According to r2SCAN+rVV10, SrSn2S4 in Pnma has a mean Bader charge (Sr) of 1.57 e, a mean Bader charge (Sn) of 1.37 e and a mean Bader charge (S) of -1.08 e. According to r2SCAN, tetragonal Zr3Si2 in P4/mbm has a mean Bader charge (Zr) of 1.11 e and a mean Bader charge (Si) of -1.67 e. According to r2SCAN, monoclinic Ga2Au8Cr in C2/m has a mean Bader charge (Cr) of 1.03 e, a mean Bader charge (Au) of -0.31 e and a mean Bader charge (Ga) of 0.74 e. At the r2SCAN level, Cu3Sb in Fm-3m shows a mean Bader charge (Cu) of 0.06 e and a mean Bader charge (Sb) of -0.17 e. According to r2SCAN, cubic CuIrScY in F-43m has a mean Bader charge (Y) of 1.61 e, a mean Bader charge (Sc) of 1.56 e, a mean Bader charge (Ir) of -2.30 e and a mean Bader charge (Cu) of -0.88 e. At the r2SCAN level, tetragonal Hg3Ca4Sb in I4/mmm shows a mean Bader charge (Ca) of 1.37 e, a mean Bader charge (Hg) of -1.26 e and a mean Bader charge (Sb) of -1.69 e. At the r2SCAN+U level, monoclinic PuK3F6 in P21/c shows a mean Bader charge (K) of 0.90 e, a mean Bader charge (Pu) of 2.27 e and a mean Bader charge (F) of -0.83 e. According to r2SCAN, Dy2Re3Si5 in P4/mnc has a mean Bader charge (Dy) of 1.58 e, a mean Bader charge (Re) of -0.82 e and a mean Bader charge (Si) of -0.14 e.